Calculated properties

We ran LAK on r2SCAN geometries on an In atom (bonded to 5 O; 2.92 Å from the defect) at an O vacancy (charge +2; the missing O was bonded to 2 In and 1 Ga; nearest metals In at 2.6 Å, In at 2.6 Å, Zn at 2.8 Å, In at 2.9 Å and Ga at 3.1 Å) in amorphous InGaZnO4 cooled from the melt at 270 K/ps (remark: such values missed their lab check, which had only other elements; a learned potential made the glass) and found that its indium-115 quadrupolar coupling C_Q is 453 MHz. We ran DFT (PBEsol) on rutile TiO2 with 1 Ti replaced by Y and 1 O by F in a supercell of 8 formula units (lowest arrangement found, stress-free, space group Cm, the ideal rutile cell's axes a ≤ b) (remark: not checked against measurements) and found that its lattice parameter a is 4.708 Å, its lattice parameter b is 4.708 Å, its unit-cell dimension c is 3.016 Å, its volume per formula unit is 33.36 Å³ and its maximum deviation of the cell angles from 90° is 3.5 °. When the band of the antisymmetric N-H stretch of weakly hydrogen-bonded NH2 bonded to Si (one mode per cell) at the reacting site after the step N-H* + MoO2Cl2 → N-MoO2Cl* + HCl on Si(100)-(2×1) surface made up of H–Si–Si–NH2 dimers with all NH2 groups on one side of the row (1.2 nm² cell) is calculated with r2SCAN+rVV10 (remark: not checked against measurements; this method's intensities are noisy on Si and Ge, and weak ones by twofold or more; the product may have lower forms), the IR intensity per cell with the field normal to the surface is 0.6 km/mol. When the decomposition of surface-bound NH3 to surface-bound NH2 and H on Ru(10-15) with 8.9 coadsorbed O atoms per nm² (1.35 nm² cell) is calculated with rev-vdW-DF2 (remark: the barrier may be too high, as the path starts above the reactants' lowest state; the layer rearranges into a higher form than its reference, and a lower one may exist; the search may have missed a lower arrangement of the layer), the r(N···H) of the scissile bond in the transition structure is 1.51 Å, the modulus of the imaginary harmonic frequency of the transition structure on a rigid slab is 1077 cm^-1, the Bader charge on the adsorbate in the transition state (net) is -0.01 e and the ZPE correction to the forward barrier is -0.18 eV. We ran ωB97X-D3(BJ) on gaseous Ir(SiH3)(CO)4 (name: tetracarbonyl(silyl)iridium) and found that its energy of zero-point vibrations is 1.603 eV. We ran RPBE ΔSCF on r2SCAN+rVV10 geometries on a Cl atom (bonded to Ta of the surface) of reacted SiH2Cl2 (split into ClH2Si (on Ta) and Cl (on Ta)) on distorted form of the adsorbate-free c-TaN(100) surface (coverage 0.65 per nm²) (remark: not checked against measurements; the thin slab distorts; the surface is metastable, as it has a lower form; the slab is probably too thin, so it may be 0.4 eV off; other products may be lower) and found that its Cl 2p3/2 binding energy shift relative to Cl bonded to Si in gas-phase SiH2Cl2 (work function of the adsorbate-free surface added) is -4.74 eV. We ran HSE06 on r2SCAN+rVV10 geometries on non-polar orthorhombic (Pbcn) HfO2 with Al on 3.12% of the cation sites, Sc on 3.12% of the cation sites and compensating vacancies on 1.56% of the O sites (stress-free, one quasi-random Hf30AlScO63 cell) (remark: not checked against measurements) and found that its HOMO offset relative to the polar orthorhombic Pca2_1 phase, with levels aligned at the anions is -0.31 eV and its E_CBM − E_CBM(polar Pca21 phase), aligned at the anions is -0.13 eV. We ran ωB97M-V//ωB97X-D3(BJ) on gaseous Ru(dmpd)⁻ (triplet, anion of: (2,4-dimethylpentadienyl)ruthenium) (remark: the singlet is spin-contaminated, so the true gap is probably about twice this) and found that its E_el(S = 0) − E_el(S = 1) is 0.25 eV. We ran optB88-vdW//r2SCAN+rVV10 on the reaction O-H* + Ru(tmm)(CO)3 → O-Ru(CO)3(tmm·H)* (Ru(tmm)(CO)3 = tricarbonyl(trimethylenemethane)ruthenium) at a full inhibitor layer of bis(dimethylamino)dimethylsilane (bound by SiMe2(NMe2)2 + H* → SiC4H12N* + C2H7N; 0.7 per nm²) on methylated a-SiO2 (SiOCH model) with 2.8 Si-CH3 and 1.4 OH per nm² (1.45 nm² cell) (remark: not checked against measurements; one patch of a glass that a learned potential made; the slab may have a lower form) and found that its TS energy relative to separated reactants is 0.98 eV, its energy barrier with respect to the adsorbed state is 1.78 eV, its ΔE_TS = E_TS(with inhibitor) − E_TS(without inhibitor), best site on each surface is 0.76 eV and its reaction energy before product desorption, relative to the separated reactants is 0.08 eV. We ran DFT (PBEsol) on Na2CdPb [F-43m] (r2SCAN structure) and found that its ρ₀λ product (constant mean free path approximation) is 39.1 ×10⁻¹⁶ Ω m². When a free-standing (001) film of 5 cation layers cut from antipolar orthorhombic (Pbca) HfO2 (indexed on a 10.0 × 5.2 × 5.0 Å cell, bare) is calculated with one-shot HSE06 on r2SCAN+rVV10 orbitals and geometries (remark: this method missed its lab check; the k-mesh can miss a band edge), the E_vac − E_VBM(bulk) averaged over both surfaces is 8.61 eV. We ran ωB97M-V//ωB97X-D3(BJ) on the encounter complex in the gas-phase formation of Si(OH)2(OSiH3)2 from H2O and Si(O)(OSiH3)2 (singlet; second reactant: a molecular model of a silanone, which is an Si=O; surface modeled: silica) (remark: not checked against measurements) and found that its ΔH_298 with respect to the isolated reactants is -89.1 kJ/mol.